Simulation summary

Cs5Co9CuAs10 (P4/n); r²SCAN; enthalpy of formation: -0.35 eV/atom
strontium platinum aluminum germanide (SrPtAl₄Ge₂) (P4/mmm, No. 123); r²SCAN; theoretical density: 5.77 g cm⁻³; formation energy with respect to competing phases: 14 meV per atom; DOS at the Fermi level: 0.22 per eV per atom